Simulation summary

Crystal & Case & Functional & Remark & Result \\
\hline
one CH4 molecule on free-standing monolayer h-BN with a 16-atom hole (four rings, fused as in pyrene) whose 10 rim atoms each carry one H & the relaxed defect's two sides differ, and one is called the upper, at the transition state for passing through & r2SCAN+rVV10 & the top lies outside the opening, and another way may avoid it & guest harmonic frequency ω (highest mode, sheet held rigid) 3144 cm^-1; wavenumber of the guest's 2nd highest vibration in the harmonic approximation (sheet immobilised) 3138 cm^-1; guest harmonic frequency ω (mode 3 in descending order, sheet held stationary) 3135 cm^-1; harmonic frequency of the guest's 4th highest mode (frozen sheet) 3029 cm^-1; harmonic frequency of the guest's 5th highest mode (frozen sheet) 1548 cm^-1; harmonic frequency of the guest's 6th highest mode (frozen sheet) 1545 cm^-1 \\
individual Si atom on a suspended, defect-free single-layer h-BN membrane & where the atom lands & r2SCAN+rVV10 & within the noise & wavenumber of the guest's 2nd highest vibration in the harmonic approximation (sheet immobilised) 93 cm^-1; guest harmonic frequency ω (mode 3 in descending order, sheet held stationary) 92 cm^-1 \\